Relaxed structures from a DFT study of interstitial H near the interface of orthorhombic Hf0.5Zr0.5O2(100) on amorphous Al2O3

They can include metastable forms and reference structures, such as a clean host or a free molecule. Learned potentials proposed many of the starting structures, and made any amorphous part.

A periodic cell (Al108HHf50O362Zr50, net moment 1 μB), relaxed in HSE06:
571
Lattice="11.3553 11.343 0 -11.2586 11.343 0 0 0 24.4208" pbc="T T T"
O -4.154 15.31 0.05
O -7.694 8.178 0.117
O 3.613 8.178 0.119
O -3.767 8.673 0.1
O 7.532 8.677 0.105
O -6.83 10.782 0.094
O 4.481 10.781 0.093
O -5.059 12.945 0.096
O 6.252 12.944 0.096
O 7.159 15.309 0.053
O 1.381 3.395 0.171
O -2.678 6.105 0.171
O 1.422 14.744 0.153
O -6.562 15.84 0.233
O 4.749 15.842 0.231
O -2.636 17.454 0.167
O -1.23 10.073 0.394
O 10.068 10.075 0.395
O -0.172 6.459 0.517
O -9.505 10.992 0.52
O 1.808 10.996 0.516
O -2.285 13.532 0.487
O 9.026 13.532 0.497
O -0.128 17.808 0.51
Zr -4.902 11.117 0.944
Zr 6.405 11.116 0.949
Zr 4.144 6.389 1.058
Zr -9.353 12.983 1.133
Zr 1.952 12.994 1.125
Zr -2.404 15.599 1.139
Zr 4.194 17.733 1.05
Zr -2.438 4.25 1.15
Zr -0.2 8.311 1.231
Zr -0.165 19.658 1.23
Hf 1.077 5.068 1.423
Hf 1.126 16.417 1.403
Hf -3.748 7.218 1.501
Hf -8.067 9.737 1.46
Hf 3.247 9.738 1.461
Hf -1.394 11.961 1.546
Hf -5.727 14.39 1.464
Hf 5.59 14.391 1.462
Hf -3.706 18.564 1.507
Hf 9.911 11.962 1.555
O -7.487 13.174 1.805
O 3.821 13.175 1.802
O -3.158 10.963 1.96
O 8.145 10.971 1.973
O -0.661 4.058 2.083
O 1.536 8.623 2.08
O -0.617 15.409 2.059
O 1.577 19.96 2.073
O -5.38 6.199 2.234
O 5.924 6.199 2.239
O -1.858 7.933 2.419
O -1.814 19.275 2.425
O 0.409 1.151 2.489
O 2.795 5.655 2.527
O -6.228 10.225 2.463
O 5.08 10.233 2.466
O 0.457 12.498 2.478
O 2.841 17 2.514
O -3.961 14.766 2.559
O 7.351 14.768 2.564
O -7.459 8.012 2.735
O 3.857 8.014 2.737
O -5.211 12.569 2.707
O 6.094 12.576 2.709
O 1.623 3.411 2.792
O -2.94 5.68 2.797
O 1.67 14.76 2.759
O -2.898 17.02 2.79
O -0.759 10.308 2.884
O -0.721 21.65 2.885
O 0.383 6.433 3.094
O -4.21 8.56 3.095
O 7.099 8.561 3.104
O -8.666 10.958 3.115
O 2.645 10.955 3.115
O 0.425 17.764 3.091
O -1.873 13.132 3.197
O 9.439 13.128 3.215
O -6.383 15.303 3.214
O 4.928 15.31 3.207
Zr -2.518 9.662 3.705
Zr 8.779 9.676 3.729
Zr -6.921 11.987 3.723
Zr 4.379 11.998 3.715
Zr -0.134 14.261 3.736
Zr -0.157 2.895 3.781
Zr 2.121 7.441 3.793
Zr 2.152 18.782 3.785
Zr -4.715 5.148 3.853
Zr -4.671 16.48 3.861
Hf 3.073 4.092 4.121
Hf -1.418 6.385 4.075
Hf 5.333 8.649 4.098
Hf -5.982 8.66 4.083
Hf -10.511 10.905 4.103
Hf 0.81 10.891 4.105
Hf -3.706 13.195 4.074
Hf 7.606 13.186 4.081
Hf 3.119 15.44 4.093
Hf -1.384 17.724 4.069
O -3.565 11.128 4.638
O -8.072 13.372 4.633
O 3.195 13.385 4.607
O -1.27 15.687 4.649
O -1.276 4.354 4.671
O -5.843 6.635 4.704
O 5.446 6.617 4.708
O 0.962 8.873 4.659
O 7.71 11.139 4.654
O 1.001 20.215 4.652
O 0.152 1.29 5.125
O 2.417 5.837 5.129
O -2.083 8.116 5.086
O -6.615 10.399 5.115
O 4.708 10.392 5.117
O 0.181 12.645 5.103
O 2.473 17.179 5.12
O -2.036 19.454 5.089
O -4.322 14.886 5.181
O 7.01 14.902 5.185
O 1.32 3.552 5.415
O -3.195 5.844 5.378
O -7.744 8.131 5.381
O 3.566 8.137 5.39
O 10.373 10.378 5.45
O -5.449 12.645 5.372
O 5.819 12.69 5.376
O 1.316 14.935 5.356
O -3.161 17.182 5.375
O -0.904 10.376 5.462
O -0.167 6.586 5.811
O -4.674 8.872 5.796
O 6.632 8.856 5.813
O -9.214 11.095 5.832
O 2.12 11.138 5.832
O -2.422 13.377 5.823
O 8.896 13.39 5.832
O -6.913 15.645 5.844
O 4.419 15.667 5.814
O -0.123 17.925 5.799
Zr 1.845 13.181 6.335
Zr -2.527 4.106 6.409
Zr 4.227 6.376 6.416
Zr -0.282 8.636 6.418
Zr -4.809 10.906 6.388
Zr 6.442 10.918 6.423
Zr -9.314 13.129 6.41
Zr -2.512 15.434 6.406
Zr 4.281 17.718 6.402
Zr -0.253 19.983 6.404
Hf 0.97 5.148 6.726
Hf -3.537 7.432 6.71
Hf -8.054 9.7 6.744
Hf -1.324 11.948 6.733
Hf 9.998 11.954 6.742
Hf -5.771 14.221 6.746
Hf 5.624 14.303 6.722
Hf 1.011 16.512 6.721
Hf -3.494 18.767 6.719
Hf 3.306 9.726 6.775
H 4.111 12.29 6.793
O 3.798 13.146 7.21
O -0.717 4.001 7.315
O -5.22 6.261 7.251
O 6.08 6.255 7.255
O 1.534 8.643 7.325
O -3.009 10.827 7.326
O 8.29 10.832 7.344
O -7.48 13.06 7.304
O -0.667 15.327 7.289
O 1.582 19.934 7.303
O 0.444 1.112 7.732
O 2.732 5.657 7.714
O 0.475 12.452 7.707
O 2.786 17.014 7.701
O -1.78 7.963 7.763
O -6.26 10.207 7.794
O -3.998 14.755 7.752
O 7.347 14.782 7.765
O -1.71 19.286 7.758
O 5.174 10.03 7.927
O -2.848 5.691 7.989
O 3.887 7.928 8.011
O -7.407 7.959 8.005
O -5.119 12.496 8.043
O 6.168 12.531 8.031
O 1.678 14.718 8.012
O -2.794 17.002 7.981
O -0.621 21.544 8.041
O 1.612 3.385 8.062
O -0.681 10.207 8.056
O 0.389 6.314 8.444
O 0.441 17.632 8.449
O 7.226 8.423 8.507
O -4.137 8.517 8.452
O -8.617 10.815 8.5
O 2.716 10.809 8.512
O -1.856 13.125 8.484
O 9.455 13.121 8.492
O -6.351 15.314 8.494
O 4.961 15.332 8.463
Zr -4.662 5.172 9.018
Zr 2.134 7.38 9.012
Zr -6.87 11.923 9.049
Zr -0.147 14.206 9.038
Zr -4.62 16.495 9.006
Zr 2.178 18.725 9.011
Zr -0.193 2.858 9.057
Zr -2.466 9.705 9.097
Zr 8.836 9.7 9.087
Zr 4.466 11.825 9.076
Hf -10.484 10.811 9.3
Hf 0.832 10.79 9.293
Hf -1.37 17.736 9.35
Hf 3.107 4.001 9.372
Hf -1.409 6.394 9.357
Hf 5.413 8.542 9.437
Hf -5.918 8.577 9.407
Hf -3.652 13.193 9.422
Hf 7.653 13.187 9.429
Hf 3.165 15.339 9.359
O -5.917 6.538 9.829
O 5.371 6.489 9.837
O 0.953 8.805 9.938
O -8.051 13.307 9.95
O 3.283 13.3 9.902
O 1.002 20.153 9.925
O -1.219 4.371 10
O -3.577 11.174 9.987
O 7.726 11.17 9.988
O -1.166 15.707 9.992
O 2.454 5.728 10.248
O 2.517 17.072 10.234
O 0.207 1.189 10.305
O 0.279 12.529 10.265
O -4.212 14.934 10.34
O 7.083 14.937 10.342
O -1.993 8.117 10.422
O -1.93 19.453 10.428
O -3.228 5.887 10.547
O -6.552 10.332 10.51
O -3.174 17.226 10.543
O 4.763 10.316 10.569
O -0.978 10.434 10.644
O 10.32 10.43 10.639
O 1.316 3.474 10.726
O -7.767 8.058 10.666
O 3.543 8.051 10.674
O -5.509 12.69 10.725
O 5.831 12.681 10.739
O 1.378 14.819 10.689
O -4.505 8.901 11.001
O 6.824 8.904 11.018
O -0.175 6.614 11.183
O -9.184 10.923 11.197
O 2.131 10.916 11.195
O -2.347 13.366 11.161
O 8.951 13.369 11.168
O -6.895 15.567 11.241
O 4.424 15.576 11.216
O -0.112 17.953 11.171
Zr -9.377 12.897 11.535
Zr 1.948 12.894 11.495
Zr 4.11 6.266 11.646
Zr 4.157 17.617 11.638
Zr -2.674 4.158 11.655
Zr -0.234 8.756 11.662
Zr -4.786 10.859 11.706
Zr 6.538 10.86 11.725
Zr -2.624 15.498 11.65
Zr -0.186 20.097 11.652
Hf 0.807 5.054 11.89
Hf 0.861 16.392 11.871
Hf -3.424 7.417 11.967
Hf -3.364 18.755 11.968
Hf -7.913 9.535 12.12
Hf 3.405 9.528 12.134
Hf -1.239 11.954 12.179
Hf 10.067 11.954 12.18
Hf -5.935 14.066 12.238
Hf 5.385 14.07 12.218
O -5.398 6.847 12.337
O 5.909 6.857 12.336
O -0.794 15.471 12.645
O -0.852 4.128 12.657
O 2.355 5.93 12.737
O -2.861 10.686 12.718
O 8.454 10.685 12.728
O 3.466 13.326 12.747
O 2.404 17.272 12.725
O 1.511 8.537 12.801
O -7.849 13.317 12.777
O 1.563 19.879 12.793
O 0.39 1.646 12.931
O 0.449 12.995 12.897
O -4.151 14.713 12.959
O 7.155 14.721 12.964
O -2.99 5.707 13.099
O -1.624 8.088 13.135
O -0.179 10.357 13.122
O -2.939 17.043 13.096
O -1.568 19.427 13.133
O -0.128 21.698 13.114
O -6.098 9.783 13.181
O 5.222 9.776 13.212
O -5.16 12.245 13.219
O 6.151 12.251 13.229
O -7.487 7.699 13.434
O 3.82 7.701 13.442
O 7.405 8.245 13.842
O -3.913 8.258 13.832
O -1.875 1.976 13.908
Al -0.339 2.986 13.948
O 1.365 3.878 13.915
Al -5.676 7.805 13.89
Al 5.636 7.812 13.893
O -8.429 10.438 13.906
O 2.882 10.437 13.913
O -1.815 13.32 13.903
Al -0.278 14.328 13.933
O 1.42 15.219 13.907
Al 2.16 18.504 14.049
Al 2.113 7.161 14.057
Al -2.628 9.509 14.086
Al 8.682 9.505 14.092
O -6.85 15.143 14.145
O 4.459 15.146 14.132
Al 2.884 2.906 14.199
Al 1.21 9.914 14.203
Al 2.939 14.243 14.179
Al 1.255 21.257 14.201
Al -3.327 14.071 14.361
Al 7.97 14.069 14.365
O 0.314 6.378 14.478
O 0.368 17.721 14.473
Al -3.622 5.744 14.747
Al -1.124 7.361 14.747
Al -3.573 17.092 14.744
Al -1.07 18.702 14.745
O -5.374 6.082 14.79
O 5.933 6.08 14.787
Al -4.853 11.668 14.847
Al 6.453 11.667 14.855
Al -7.088 9.944 15.015
Al 4.225 9.94 15.022
Al 4.477 5.178 15.205
Al 4.525 16.517 15.199
O 1.589 8.426 15.298
O -3.523 10.548 15.273
O 7.784 10.545 15.277
O 1.638 19.77 15.292
O -3.211 4.141 15.416
Al 0.965 4.967 15.409
O 2.758 5.817 15.361
O -1.268 9.057 15.408
O -3.161 15.488 15.408
Al 1.018 16.31 15.401
O 2.808 17.159 15.354
O -1.216 20.398 15.405
O -6.028 8.525 15.493
O 5.279 8.516 15.504
O -4.245 13.149 15.492
O 7.057 13.15 15.502
O 2.398 13.434 15.54
O -0.502 3.874 15.59
O -10.526 10.974 15.644
O 0.783 10.973 15.645
O -8.923 13.451 15.563
O -0.448 15.218 15.578
O -2.385 6.605 15.735
O -2.329 17.944 15.735
O -6.238 11.318 15.811
O 5.072 11.314 15.82
O -8.061 9.93 16.534
O 3.247 9.929 16.54
Al -9.601 12.245 16.517
Al 1.721 12.24 16.509
Al -0.284 9.963 16.594
Al -1.884 15.343 16.647
Al -0.238 21.307 16.594
Al -1.937 3.99 16.659
O 4.447 4.9 16.958
Al 6.127 8.147 17.008
Al -5.181 8.15 17.001
Al 2.212 8.637 16.959
Al -3.088 10.305 16.968
Al 8.215 10.303 16.972
O 4.495 16.24 16.953
Al 2.26 19.981 16.954
O 1.165 5.232 17.229
Al -3.921 13.335 17.188
Al 7.381 13.333 17.197
O 1.214 16.574 17.223
O -2.224 2.329 17.28
O -3.446 8.631 17.335
O 7.863 8.627 17.337
O -2.17 13.678 17.259
O -4.656 6.462 17.43
O -1.484 10.909 17.448
O 9.819 10.902 17.449
O -4.604 17.803 17.429
Al 2.92 5.66 17.485
Al -6.965 10.999 17.498
Al 4.347 10.996 17.503
Al 2.968 17.003 17.479
Al -2.749 6.88 17.678
O 0.532 12.732 17.748
Al -2.699 18.222 17.677
O 0.47 1.382 17.761
O 3.086 7.379 17.782
O 0.718 9.166 17.818
O -3.941 11.645 17.766
O 7.359 11.641 17.767
O 3.134 18.722 17.776
O 0.765 20.507 17.816
O -5.958 9.418 17.932
O 5.353 9.417 17.939
O -8.472 11.972 17.86
O 2.843 11.975 17.859
O -4.806 14.572 17.884
O 6.497 14.571 17.896
Al -5.316 16.204 17.91
Al 5.988 16.205 17.911
O -2.32 5.079 17.991
O -2.269 16.421 17.987
Al 10.16 12.545 18.206
Al -1.134 12.559 18.177
O -0.979 7.149 18.267
O -0.93 18.491 18.268
Al 0.212 5.85 18.602
Al 0.261 17.191 18.599
O -6.199 11.647 19.001
O 5.11 11.646 19.008
Al -9.618 12.421 19.182
Al 1.691 12.419 19.177
O 3.099 5.34 19.307
Al 0.043 8.335 19.314
O 3.148 16.682 19.3
Al 0.091 19.676 19.313
O 1.21 6.995 19.496
Al -4.373 11.447 19.476
Al 6.935 11.448 19.478
O 1.259 18.336 19.494
Al -6.317 9.214 19.614
Al 4.994 9.214 19.622
O -3.328 6.806 19.726
O -5.401 16.283 19.675
O 5.904 16.285 19.676
O -3.28 18.148 19.724
O -1.13 2.097 19.776
O 1.663 2.833 19.758
O -0.463 4.723 19.775
Al 3.051 7.239 19.767
O -8.092 9.196 19.842
O 3.218 9.196 19.847
O -1.088 13.429 19.759
O 1.709 14.174 19.753
O -0.416 16.061 19.77
Al 3.099 18.582 19.763
O -6.321 7.476 19.871
O 4.987 7.475 19.875
Al -2.272 5.135 19.96
O -10.783 11.183 19.992
O 0.523 11.182 19.987
Al -2.224 16.476 19.957
O -1.475 8.9 20.145
O -2.527 11.494 20.079
O 8.797 11.505 20.053
O -1.428 20.244 20.145
Al 3.084 15.219 20.246
O -3.194 3.696 20.32
Al 3.037 3.878 20.253
Al -5.002 6.461 20.347
Al 6.305 6.458 20.348
O -6.823 14.179 20.337
O 4.484 14.178 20.335
O -3.144 15.036 20.317
Al 0.066 3.187 20.414
O -4.916 10.018 20.365
O 6.398 10.021 20.371
Al -6.818 12.423 20.446
Al 4.485 12.422 20.448
O -4.474 12.978 20.364
O 6.84 12.976 20.371
Al 0.108 14.522 20.402
O -8.497 11.879 20.512
O 2.806 11.88 20.511
Al -4.995 14.725 20.479
Al 6.312 14.725 20.475
Al -2.682 13.302 20.641
Al 8.63 13.31 20.646
Al -1.072 10.593 20.67
Al 10.238 10.591 20.67
Al -9.255 10.235 20.752
Al 2.05 10.235 20.753
O 0.824 8.935 20.98
O 0.87 20.279 20.979
Al -2.402 7.697 21.149
Al -2.356 19.039 21.148
O -1.988 5.992 21.568
O -1.939 17.335 21.564
O 3.034 7.169 21.815
O 3.084 18.513 21.809
O 2.494 4.293 21.944
O 2.539 15.636 21.934
O -3.566 8.716 22.037
O 7.739 8.71 22.04
O -6.266 11.645 21.972
O 5.036 11.646 21.974
O 0.194 2.754 22.125
O -4.888 6.262 22.084
Al -4.996 10.3 22.116
Al 6.304 10.303 22.121
O 0.236 14.093 22.114
O -4.843 17.603 22.085
O -5.04 14.874 22.289
O 6.267 14.875 22.288
Al 0.265 8.115 22.417
O -8.526 10.091 22.422
O 2.778 10.093 22.423
O -1.017 10.557 22.423
O 10.282 10.56 22.423
O -2.54 13.408 22.409
O 8.769 13.409 22.415
O 0.511 17.702 22.448
Al 0.312 19.459 22.418
O 0.463 6.357 22.453
O -6.012 8.892 22.567
O 5.291 8.892 22.566
Al 2.169 17.245 22.644
Al 2.121 5.902 22.655
Al -7.715 8.55 22.807
Al 3.589 8.551 22.81
Al 1.77 2.977 22.92
O -1.446 7.983 22.903
Al 1.813 14.319 22.906
O -1.399 19.326 22.902
Al -4.712 7.784 23.114
Al 6.59 7.783 23.117
Al -7.63 11.483 23.107
Al 3.673 11.484 23.111
Al -1.25 6 23.296
Al -1.205 17.346 23.292
Al -1.137 2.469 23.43
Al -2.465 9.579 23.412
Al 8.835 9.578 23.412
O -3.893 10.864 23.405
O 7.412 10.865 23.404
O -8.545 12.942 23.393
O 2.76 12.946 23.387
Al -3.982 13.847 23.393
Al -1.092 13.814 23.423
Al 7.323 13.849 23.391
Al -5.212 16.333 23.412
Al 6.102 16.334 23.412
O -1.274 4.225 23.784
O 0.806 8.936 23.843
Al 0.237 10.676 23.829
O -1.234 15.571 23.776
O 0.848 20.284 23.842
Al 0.277 22.02 23.83
O -0.181 1.093 24.238
O -0.132 12.437 24.232
O -5.385 6.689 24.338
O 5.917 6.688 24.339
O 2.422 5.83 24.382
O 2.474 17.175 24.37
